Simulation summary

A sheet of Zr3TiS4Se4 was studied in DFT-PBEsol (remark: doubtful: the cell and its end members may not have kept one structure), where its energy of mixing from TiSSe and ZrSSe as such sheets equals 17.02 meV/atom.
Within rev-vdW-DF2, a nanosheet of S2Se2TiZr (remark: doubtful: it includes the strain energy of another functional's geometry) is found to have an energy of mixing from TiSSe and ZrSSe as such sheets of 23.41 meV/atom.